formula; space group; system; method; remark; result
aluminum nitride; -; Ca substitutional on Al (Ca_Al), defect charge of -1; r²SCAN; such values missed their lab check, which had only other elements; "mean initial-state Al 2p binding energy shift of 3 atoms at 3.1 Å from the defect centre, relative to the pristine crystal -0.62 eV; Al 2p BE(defective) − BE(pristine), initial state only, 6-atom mean for the lower-valued of 2 kinds of site at 3.2 Å from the defect centre -0.66 eV; initial-state Al 2p core-level binding energy shift relative to the pristine crystal, averaged over 3 atoms at 3.2 Å from the defect center (higher value of 2 inequivalent site types at that distance) -0.56 eV"
alpha-Al2O3; R-3c; interstitial H, charge -1; r²SCAN; such values missed their lab check, which had only other elements; "mean initial-state Al 2p binding energy shift of 2 atoms at 1.6 Å from the defect centre, relative to the pristine crystal -0.36 eV; mean initial-state Al 2p binding energy shift of 6 atoms at 2.8 Å from the defect centre, relative to the pristine crystal -0.30 eV"
aluminum arsenide; -; As-site vacancy (V_As), defect charge of -1; r²SCAN; such values missed their lab check, which had only other elements; "mean initial-state Al 2p binding energy shift of 4 atoms at 2.1 Å from the defect centre, relative to the pristine crystal -0.24 eV; mean initial-state Al 2p binding energy shift of 4 atoms at 4.8 Å from the defect centre, relative to the pristine crystal -0.39 eV"